Simulation summary

Crystal & Symmetry & System & Method & Remark & Result \\
\hline
Au₅Ag & - & (101̄0) slab, about 9 Å thick ({11-20} on the underlying hexagonal axes), with Ni for the outermost Au & HSE & - & N(E) within ~0.2 eV of EF 0.210 states/eV per atom; spin polarisation in the vicinity of the Fermi level -12.19 %; maximum atom-resolved spin moment 0.996 μ_B \\
monoclinic Ti₅V₃C₂N₂ & Cm & (010) face, 6.8 Å film & GGA-PBEsol & - & N(E) within ~0.2 eV of EF 0.786 states/eV per atom; spin polarisation in the vicinity of the Fermi level 5.60 % \\
monoclinic Hf₃SnSe₆Te₂ & Cm & isolated sheet, 1 layer & r²SCAN+D3(BJ) & - & N(E) within ~0.2 eV of EF 0.129 states/eV per atom \\
cubic TiNb₂Mo & Fm3̄m & (110) face, 6.8 Å film & SG4 & - & N(E) within ~0.2 eV of EF 1.490 states/eV per atom \\
hexagonal Ru₅Pt & P6̄m2 & (112̄0) face, 8.1 Å film & r²SCAN & - & N(E) within ~0.2 eV of EF 1.317 states/eV per atom \\
NiBiSe & - & (001) slab, about 9 Å thick, with As for the outermost Bi & BEEF-vdW & - & N(E) within ~0.2 eV of EF 0.549 states/eV per atom \\
rhombohedral La₂RuSi & R3m & (112̄0) face, 10.4 Å film & r²SCAN & - & N(E) within ~0.2 eV of EF 0.886 states/eV per atom \\
tetragonal RhAu₄ & I4/m & (110) face, 13.5 Å film & r²SCAN & - & N(E) within ~0.2 eV of EF 0.798 states/eV per atom \\
YbGa & Pm-3m & - & WC & - & N(E) within ~0.2 eV of EF 1.636 states/eV per atom; Fermi-surface average of vF 2.299 10⁵ m/s \\
tetragonal Ir₃Ga₂Al & P4/mmm & (101) face, 8.6 Å film & optB86b-vdW & - & N(E) within ~0.2 eV of EF 0.361 states/eV per atom \\
tetragonal V₂MoO₆ & P4₂/mnm & (100) face, 9.3 Å film & WC & - & N(E) within ~0.2 eV of EF 0.469 states/eV per atom; spin polarisation in the vicinity of the Fermi level 29.33 %; maximum atom-resolved spin moment 0.916 μ_B \\
tetragonal Cs₂TcBr₄I₂ & I4/mmm & (100) face, 11.7 Å film & GGA-PBEsol & - & N(E) within ~0.2 eV of EF 1.431 states/eV per atom \\
tetragonal YFePdSi₂ & I4̄m2 & - & TM & - & N(E) within ~0.2 eV of EF 0.486 states/eV per atom \\
ScV2Ga4 & I4/mmm & (101) surface, 16.0 Å film & WC & - & N(E) within ~0.2 eV of EF 0.745 states/eV per atom \\
HfGeTe & P4/nmm & (100) surface, 5.8 Å film & r²SCAN & - & N(E) within ~0.2 eV of EF 0.638 states/eV per atom \\
tetragonal Ag₃Cu & P4/nmm & (100) face, 4.3 Å film & r²SCAN & - & N(E) within ~0.2 eV of EF 0.265 states/eV per atom \\
ScFeSi & - & (100) film, about 10 Å thick (on the ordered crystal's own axes), with Mn for the outermost Fe & GGA-PBEsol & - & N(E) within ~0.2 eV of EF 0.793 states/eV per atom; spin polarisation in the vicinity of the Fermi level -18.97 %; maximum atom-resolved spin moment 2.829 μ_B \\
Ti₃Co₂Cu & - & (110) slab, about 8 Å thick, with Ru for the outermost Co & HSE & - & N(E) within ~0.2 eV of EF 0.385 states/eV per atom \\
monoclinic Sc₃Te₂Se₂ & C2/m & - & r²SCAN+rVV10 & - & N(E) within ~0.2 eV of EF 0.329 states/eV per atom \\
PtNi8 & I4/mmm & (100) surface, 11.2 Å film & HSE & doubtful: the cells may be in different spin or electronic states, so their differences needn't come from the stated change & N(E) within ~0.2 eV of EF 0.256 states/eV per atom; spin polarisation in the vicinity of the Fermi level -21.92 %; maximum atom-resolved spin moment 1.078 μ_B \\
tetragonal Co₈Al & I4/mmm & (101) face, 9.4 Å film & r²SCAN & - & N(E) within ~0.2 eV of EF 0.699 states/eV per atom; spin polarisation in the vicinity of the Fermi level -61.15 %; maximum atom-resolved spin moment 2.030 μ_B \\
tetragonal Ti₄RhPd & P4/mmm & (101) face, 11.6 Å film & DFT-LDA & - & N(E) within ~0.2 eV of EF 0.902 states/eV per atom \\
tetragonal Sc₃Au₂Cu & P4/mmm & - & r²SCAN & - & N(E) within ~0.2 eV of EF 0.637 states/eV per atom \\
tetragonal MgIrZn₂ & I4/mmm & (100) face, 5.7 Å film & HSE & doubtful & N(E) within ~0.2 eV of EF 0.345 states/eV per atom \\